Within HSE06-D3(BJ)//r2SCAN+rVV10, the reaction Zr* + F* + HI(g) → ZrI* + HF(g) at a top Zr atom (originally bonded to 6 F) on β-ZrF4(-111) slab (1.80 nm² cell) (remark: not checked against measurements) is found to have an energy change on ligand uptake of 0.26 eV.
Within r2SCAN+rVV10, the reaction Cu(OCH3)* + Cl* + CH3OH(g) → Cu(OCH3)2* + HCl(g) at a top Cu atom (originally bonded to 4 Cl) on CuCl2(001) slab (1.67 nm² cell) (remark: not checked against measurements; a lower magnetic state may exist; a state may be metastable) is found to have an energy change on ligand uptake of 0.48 eV.
The reaction Sc(acac)2* + F* + Hacac(g) → Sc(acac)3* + HF(g) at a top Sc atom (originally bonded to 6 F) on hexacoordinate site on the (100) face of ScF3 (1.62 nm² cell) was studied in HSE06-D3(BJ)//r2SCAN+rVV10 (remark: not checked against measurements; a state may be metastable; crowded by its periodic images), where its energy change on ligand uptake equals 1.18 eV.
The reaction Y(acac)* + Hacac(g) → Y(acac)2* + H* (on O) at a top Y atom (originally bonded to 5 O) on bare bixbyite-type Y2O3(111) (1.94 nm² cell) was studied in rev-vdW-DF2//r2SCAN+rVV10 (remark: not checked against measurements; a state may be metastable), where its energy change on ligand uptake equals -1.70 eV.
The reaction Zn(C2H5)* + F* + C2H6(g) → Zn(C2H5)2* + HF(g) at a top Zn atom (originally bonded to 4 F and 1 O) on fluorinated wurtzite ZnO(10-10) with 11.9 F/nm² (1.34 nm² cell) was studied in rev-vdW-DF2//r2SCAN+rVV10 (remark: not checked against measurements; a state may be metastable; the surface is metastable, as it has a lower form), where its energy change on ligand uptake equals 1.55 eV.
The reaction Hf* + F* + SiI4(g) → HfI* + SiFI3(g) at a top Hf atom (originally bonded to 6 F) on HfF4(100) slab (1.52 nm² cell) was studied in rev-vdW-DF2//r2SCAN+rVV10 (remark: not checked against measurements), where its energy change on ligand uptake equals -0.08 eV.
The reaction Al(CH3)* + F* + CH4(g) → Al(CH3)2* + HF(g) at a top Al atom (originally bonded to 5 F) on α-AlF3 (11-20) (1.39 nm² cell) was studied in rev-vdW-DF2//r2SCAN+rVV10 (remark: not checked against measurements; a state may be metastable), where its energy change on ligand uptake equals 3.24 eV.
Within rev-vdW-DF2//r2SCAN+rVV10, the reaction Zn(CH3)* + F* + CH4(g) → Zn(CH3)2* + HF(g) at the added Zn atom (originally bonded to 5 F) on (110) ZnF2 with one additional ZnF2 unit (1.65 nm² cell) (remark: not checked against measurements; a state may be metastable) is found to have an energy change on ligand uptake of 1.88 eV.
Within RPBE//r2SCAN+rVV10, the reaction Zr* + F* + SiBr4(g) → ZrBr* + SiFBr3(g) at a top Zr atom (originally bonded to already come out onto the surface, 6.4 Å from its site, and has 6 F) on m-ZrO2(-111) fluorinated to 18.0 F per nm² (in a rebuilt form of the surface, 1.33 nm² cell) (remark: not checked against measurements; a state may be metastable; the surface has many rebuilt forms, and lower ones may exist; the surface is metastable, as it has a lower form) is found to have an energy change on ligand uptake of -0.11 eV.
The reaction Hf* + Hhfac(g) → Hf(hfac)* + H* (on O) at a top Hf atom (originally bonded to 6 O) on unmodified (-111) face of monoclinic-phase HfO2 (1.31 nm² cell) was studied in r2SCAN+rVV10 (remark: not checked against measurements), where its energy change on ligand uptake equals -3.23 eV.
The reaction Ni* + Cl* + HCOOH(g) → Ni(HCOO)* + HCl(g) at a top Ni atom (originally bonded to 5 Cl) on NiCl2(10-14) slab (1.44 nm² cell) was studied in ωB97M-V//r2SCAN+rVV10 (remark: not checked against measurements), where its energy change on ligand uptake equals 0.36 eV.
The reaction Cr(hfac)2* + Hhfac(g) → Cr(hfac)3* + H* (on O) at a top Cr atom (originally bonded to 5 O) on clean Cr2O3(01-12) (1.32 nm² cell) was studied in HSE06-D3(BJ)//r2SCAN+rVV10 (remark: not checked against measurements; a state may be metastable; crowded by its periodic images), where its energy change on ligand uptake equals -1.66 eV.
Within ωB97M-V//r2SCAN+rVV10, the reaction Ga* + F* + H2O(g) → Ga(OH)* + HF(g) at a top Ga atom (originally bonded to 3 F and 2 O) on fluorinated β-Ga2O3(010) with 11.6 F/nm² (1.37 nm² cell) (remark: not checked against measurements; the surface is metastable, as it has a lower form) is found to have an energy change on ligand uptake of -0.10 eV.
The reaction La* + F* + C2H6(g) → La(C2H5)* + HF(g) at a top La atom (originally bonded to 9 F) on LaF3(0001) slab (1.33 nm² cell) was studied in HSE06-D3(BJ)//r2SCAN+rVV10 (remark: not checked against measurements), where its energy change on ligand uptake equals 2.85 eV.
The reaction Sr* + pyridine(g) → Sr(py)* (py = pyridine) at a top Sr atom (originally bonded to 7 F) on SrF2(111) slab (1.29 nm² cell) was studied in ωB97M-V//r2SCAN+rVV10 (remark: not checked against measurements), where its energy change on ligand uptake equals -0.61 eV.
The reaction Pd* + PMe3(g) → Pd(PMe3)* at a top Pd atom (originally bonded to 4 Cl) on α-PdCl2(110) (1.55 nm² cell) was studied in HSE06-D3(BJ)//r2SCAN+rVV10 (remark: not checked against measurements), where its energy change on ligand uptake equals -1.46 eV.